Calculated properties

C38H20N4O2 [P-1] by r2SCAN+rVV10 shifted to the HSE06 gap → onset of direct absorption at 10 per μm 1.39 eV, efficiency of an ideal solar cell 0.5 μm thick by direct absorption 22.1 %
RhNb3Te6 [P6322] by DFT (r2SCAN) → permittivity at 633 nm (ε1) 8.1, permittivity at 633 nm (ε2) 12
calcium bismuth palladium oxide (Ca2BiPdO6) [P21/c] by DFT (r2SCAN) → interband ε2 (0.5 eV) 0.05, interband ε2 (0.75 eV) 0.48, interband ε2 (1 eV) 5.9, interband ε2 (1.25 eV) 7.3, interband ε2 (1.5 eV) 4.2, interband ε2 (2 eV) 3.9
Li2AcReN4 [Pmn21] by DFT (r2SCAN) → mean Bader basin volume (Li) 3.2 Å³, mean Bader basin volume (Ac) 22.9 Å³, mean Bader basin volume (Re) 12.7 Å³, mean Bader basin volume (N) 16.9 Å³
YPdF7 [P21/c] by DFT (r2SCAN) → electron mass (at 8° from c) 2.8 m_e, electron mass (at 8° from the normal to the bc plane) 11 m_e, electron mass (along b) 13 m_e
V-Ga-Al compound V8Ga2Al [C2/m] by DFT (r2SCAN) → elastic constant (C44) 82.0 GPa, elastic constant (C55) 55.7 GPa, elastic constant (C66) 93.2 GPa, elastic constant (C15) -14.7 GPa, elastic constant (C25) 25.2 GPa, elastic constant (C35) -6.8 GPa
Ba7I2Br12 [P-6] by r2SCAN+rVV10 → gap slope with pressure -40.3 meV/GPa, computed gap slope with log volume 1.19 eV, computed least direct gap slope with log volume 1.19 eV, hydrostatic bulk modulus 29.5 GPa
Ti-Rh-Ga compound Ti3Rh2Ga3 [P-62m] by DFT (r2SCAN) → electrons per atom (filled shells, Ga 4p) 2.3, band centre from the Fermi level (filled shells, Ga 4p) -3.23 eV
BiP [C2/m] by r2SCAN+rVV10 (remark: metallic, and in good metals electrons carry most of the heat) → bulk over shear modulus 2.21, longitudinal sound speed 2.84 km/s, transverse sound speed 1.51 km/s, mean sound speed 1.69 km/s, Debye temperature 165 K, minimum lattice thermal conductivity 0.35 W/(m K)
Y2InSbO7 [Imma] by DFT (r2SCAN) → mean Bader charge (Y) 2.28 e, mean Bader charge (In) 1.98 e, mean Bader charge (Sb) 3.08 e, mean Bader charge (O) -1.38 e
Ba6PS2I3 [C2/m] by r2SCAN+rVV10 → electrons per atom (filled shells, Ba 5p) 6.0, band centre from the Fermi level (filled shells, Ba 5p) -14.74 eV, electrons per atom (filled shells, P 3p) 5.0, band centre from the Fermi level (filled shells, P 3p) -2.29 eV, electrons per atom (filled shells, S 3p) 5.4, band centre from the Fermi level (filled shells, S 3p) -3.99 eV
ZrBr2Cl6 [C2/c] by r2SCAN+rVV10 → hole mass (along c) 2.0 m_e, hole mass (normal to the bc plane) 9.8 m_e, hole mass (along b) 34 m_e
K2AuAsS4 [P21/m] by r2SCAN+rVV10 → distance to the next valence band 0.32 eV
Ba-Au-Bi compound Ba2AuBi [Fm-3m] by r2SCAN+rVV10 → energy above hull 24 meV/atom, cohesive energy 3.73 eV/atom, density 7.97 g/cm³, formation energy with spin-orbit coupling -1.003 eV/atom
Y-Rh-Zn compound YRhZn3 [P21/m] by DFT (r2SCAN) → formation energy -0.51 eV per atom
Hf-Fe-Zn compound Hf2Fe3Zn [P63/mmc] by DFT (r2SCAN) → nearest neighbours (Fe–Fe) 2.43 Å, nearest neighbours (Fe–Zn) 2.52 Å, nearest neighbours (Hf–Fe) 2.91 Å